Calculated properties

tetragonal Br2F2RbSc (P4/mmm) by DFT-r2SCAN => unit-cell edge length a 4.069 Å, unit cell dimension c 9.152 Å, mass density 3.596 g/cm^3, average nearest-neighbor distance 2.479 Å, mean nearest-neighbor distance d_NN(Br) 2.653 Å
monoclinic BaCu2Ga (C2/m) by MACE-MPA-0 (machine-learned potential) => V/N 23.2 Å3/atom
tetragonal ordered Ga0.5Al0.5N (P4/mmm), -1.5% uniaxial strain along [100] by DFT-r2SCAN (remark: without LO-TO splitting) => highest-frequency Γ mode without LO–TO splitting 666 cm^-1
trigonal Hf2SSe5Zr (P3m1), at 0.5 GPa by DSH => calculated lowest direct band-gap energy E_dir 1.821 eV